Simulation summary

Crystal & Space group & Case & Method & Remark & Result \\
\hline
K$_{3}$BiO$_{4}$ & P$\bar{1}$, no. 2 & neutral V$_\text{O}$ (site 1 of 4), cell size N$_{atoms}$ = 32 & PBEsol & - & computed energy of the lowest unoccupied state relative to the highest occupied state 0.821 eV \\
Mg$_{7}$CoGe$_{6}$O$_{21}$ & R$\bar{3}$, no. 148 & pair arrangement: intermediate & r2SCANh & - & computed energy of the lowest unoccupied state relative to the highest occupied state 2.540 eV; net spin magnetisation per cell 2 μB; highest spin moment of any atom 1.093 μB \\
Hf$_{3}$ZrSe$_{5}$Te$_{3}$ & Cm, no. 8 & P$_\text{Se}$ (site 5 of 5), 10% P-doped & HSE06+D3(BJ) & doubtful: the cell isn't fully relaxed & computed energy of the lowest unoccupied state relative to the highest occupied state 0.000 eV \\
In$_{3}$GaTe$_{2}$Se$_{2}$ & P3m1, no. 156 & Bi$_\text{Se}$ (site 4 of 4), 1 of 12 replaced & PBEsol+D3(BJ) & - & computed energy of the lowest unoccupied state relative to the highest occupied state 0.000 eV \\
ordered Si$_{0.5}$Ge$_{0.25}$Sn$_{0.25}$ & P1, no. 1 & Mg$_\text{Sn}$ (next to 4 Si), 1 of 8 replaced & HSEsol & doubtful & computed energy of the lowest unoccupied state relative to the highest occupied state 0.455 eV \\
open-framework silicon (Si24) & - & Be$_\text{Si}$ (site 2 of 3), 1.67% Be-doped & PBEsol & - & computed energy of the lowest unoccupied state relative to the highest occupied state 0.000 eV \\
MgPbSn$_{2}$Te$_{4}$ & P2/m, no. 10 & Al$_\text{Sn}$ (site 1 of 2), 1 of 8 replaced & HSE06 & - & computed energy of the lowest unoccupied state relative to the highest occupied state 0.000 eV \\
Rb$_{2}$LaBiS$_{4}$ & P2/m, no. 10 & Ti$_\text{La}$, 1 of 4 replaced & HSE06 & - & computed energy of the lowest unoccupied state relative to the highest occupied state 2.112 eV; net spin magnetisation per cell 1 μB; highest spin moment of any atom 0.905 μB \\